At the WC level, AgAlCu2 (P-3m1, No. 164) shows a calculated band gap of 0.0 eV.